{"formula": "amorphous SiO2 with 4.1 OH per nm²", "case": "reaction O-[C3H9Si]* + Hf(OtBu)4 → O-Hf(OtBu)3* + [C3H9Si]OtBu (Hf(OtBu)4 = tetrakis(tert-butoxo)hafnium) at a full inhibitor layer of (dimethylamino)trimethylsilane (bound by SiMe3(NMe2) + H* → SiC3H9* + C2H7N; 2.8 per nm²), less one molecule per cell,, 1.45 nm² cell", "xc": "r2SCAN+rVV10", "remark": "one patch of a glass that a learned potential made; the slab has a lower form", "Bader charge on the reacting Si atom in the transition state [e]": 3.04, "Bader charge on the reacting Hf atom in the transition state [e]": 2.65}
{"formula": "amorphous Si3N4 with 4.3×10¹⁴ cm⁻² NH2 and 4.3×10¹⁴ cm⁻² NH", "case": "reaction CH3O3S* + H2 → MeSO3H + H* at a full inhibitor layer of methanesulfonic acid (bound by MeSO3H + NH2* → CH3SO3* + NH3; 3.4 per nm²), 1.16 nm² of surface per supercell", "xc": "r2SCAN+rVV10", "remark": "one patch of a glass that a learned potential made; the slab has a lower form", "Bader charge on the reacting Si atom in the transition state [e]": 3.18}